formula; space group; functional; result
C13H14N4OS; P21; r2SCAN+rVV10 shifted to the HSE06 gap; "long-wavelength index of refraction 1.80; optical permittivity ε_opt 3.23; 589 nm refractive index 1.85; long-wavelength refractive-index anisotropy 0.268; refractive-index anisotropy at 589 nm 0.311; Abbe value 20"
Ba4InIr3O12; C2/m; hybrid DFT (HSE06); "largest unsigned sphere-projected magnetic moment among iridium sites 0.65 μB; largest unsigned sphere-projected magnetic moment among oxygen sites 0.12 μB"
Tl2PbNpF8; I-4m2, tetragonal; r2SCAN+U; magnetisation μ_0M 0.16 T
Ba2Ru2P2N; C2/m, monoclinic; DFT (r2SCAN); "abs. cross section per particle volume (small sphere in water, 400–700 nm) 17 μm²/μm³; abs. cross section per particle volume (small sphere in water, 700–1350 nm) 6.9 μm²/μm³"
C18H26N2O10P2; P-1; r2SCAN+rVV10; volume per atom 9 Å3/atom
K3Th2NpN6; C2/m, monoclinic; r2SCAN shifted to the HSE06 gap; "long-wavelength index of refraction 2.41; optical permittivity ε_opt 5.79; 589 nm refractive index 2.59; long-wavelength refractive-index anisotropy 0.419; refractive-index anisotropy at 589 nm 0.539; direct absorption onset at α = 1 μm⁻¹ 2.61 eV"
ZnTaO3; P-1, triclinic; DFT (r2SCAN); "elastic constant C44 30.7 GPa; elastic constant C55 24.1 GPa; elastic constant C66 75.7 GPa; elastic constant C14 -1.4 GPa; elastic constant C15 -0.5 GPa; elastic constant C16 -21.9 GPa"
Sr2ZnSbP; P21/m; r2SCAN+rVV10; "calculated smallest valence-to-conduction band separation at the same k-point 0.90 eV; calculated band gap with SOC 0.64 eV"
TbNi2B2; C2/c, monoclinic; DFT (r2SCAN); "principal component of the electric field gradient at the nickel site -2.52 ×10²¹ V/m²; EFG asymmetry parameter η at the Ni site 0.74; modulus of the nickel nuclear quadrupole coupling e²Qq/h 9.88 MHz; highest NQR transition frequency for Ni 5.37 MHz; principal component of the electric field gradient at the boron site 0.83 ×10²¹ V/m²; EFG asymmetry parameter η at the B site 0.58"
Ag3Al2F9; R-3c; DFT (r2SCAN); "density of states effective mass for electrons 0.50 m_e; effective density of states at the conduction band edge at 300 K 8.9e+18 cm⁻³; CB1–CB2 separation 2.77 eV; hole effective mass m_p* 18 m_e; m_h* (DOS) 36 m_e; N_v at 300 K 5.4e+21 cm⁻³"
Au3SnP7; P21/m, monoclinic; DFT (r2SCAN); "average net Bader charge per Au atom -0.21 e; average net Bader charge per Sn atom 0.99 e; average net Bader charge per P atom -0.05 e"
SrZnIn; C2/m, monoclinic; DFT (r2SCAN); "modulus of the zinc nuclear quadrupole coupling e²Qq/h 10.2 MHz; highest NQR transition frequency for Zn 3.03 MHz; principal component of the electric field gradient at the indium site 9.26 ×10²¹ V/m²; EFG asymmetry parameter η at the In site 0.04; modulus of the indium nuclear quadrupole coupling e²Qq/h 173 MHz; highest NQR transition frequency for In 28.8 MHz"
Sr2NiIrGe2; Ibam, orthorhombic; r2SCAN+rVV10; "modulus of the nickel nuclear quadrupole coupling e²Qq/h 8.16 MHz; highest NQR transition frequency for Ni 4.13 MHz; principal component of the electric field gradient at the germanium site 3.68 ×10²¹ V/m²; EFG asymmetry parameter η at the Ge site 0.35; modulus of the germanium nuclear quadrupole coupling e²Qq/h 17.4 MHz; highest NQR transition frequency for Ge 2.88 MHz"
CaY2Au4Al; R-3m, rhombohedral; DFT (r2SCAN); "CIELAB lightness L* 81; CIELAB red-green coordinate a* -2; yellowness (b*) 2; chroma (C*_ab) 3"
RbNa2ZrF8; P2/m, monoclinic; DFT (r2SCAN); magnetization M 0.0 Bohr magnetons per atom
Na2Zn(CO3)2; R-3, rhombohedral; DFT (r2SCAN); volume per atom 10 Å3/atom
Ga2AlCrO6; R3; r2SCAN+U; "hole effective mass in the ab plane 7.2 m_e; hole effective mass along the c axis 6.8 m_e"
Cs3NpSe4; Cmmm; r2SCAN+rVV10 shifted to the HSE06 gap; "refractive index n_a at 589 nm 2.26; refractive index for 589 nm light polarised parallel to the b-axis 2.44; refractive index at 589 nm for light polarized along c 2.54"
KLiPbF4; P21/m; r2SCAN shifted to the HSE06 gap+SOC; "direct absorption onset at α = 1 μm⁻¹ 5.36 eV; calculated onset–gap separation (E_onset − E_gap) 0.02 eV; direct absorption onset at α = 10 μm⁻¹ 5.40 eV; direct contribution to the absorption coefficient at 589 nm 0.00 per μm; ideal solar cell efficiency for a 0.5 μm thick absorber with direct absorption only 0.0 %"
CsCmO3; Pm-3m, cubic; hybrid DFT (HSE06); calculated VBM–CBM gap 0.0 eV
Zr2Co5GaB2; P4/mbm, tetragonal; DFT (r2SCAN); "principal component of the electric field gradient at the zirconium site -7.52 ×10²¹ V/m²; EFG asymmetry parameter η at the Zr site 0.53; modulus of the zirconium nuclear quadrupole coupling e²Qq/h 32.0 MHz; highest NQR transition frequency for Zr 9.15 MHz; principal component of the electric field gradient at the gallium site 4.44 ×10²¹ V/m²; EFG asymmetry parameter η at the Ga site 0.00"
HfZnAl; P63/mmc, hexagonal; DFT (r2SCAN); "rigidity modulus 89.5 GPa; tensile modulus 216 GPa; Poisson ratio (ν) 0.21; D_calc 8.88 g/cm³; bulk modulus under hydrostatic loading 123 GPa; A_U 0.24"
AgInF5; Immm; DFT (r2SCAN); "formation energy relative to the convex hull 74 meV/atom; cohesive energy (E_coh) 3.48 eV per atom; D_calc 4.71 g/cm³"
ordered Cs0.625Rb0.375Cl; R-3m, rhombohedral; r2SCAN+rVV10; "formation energy relative to the convex hull 31 meV/atom; cohesive energy (E_coh) 3.34 eV per atom; D_calc 3.20 g/cm³"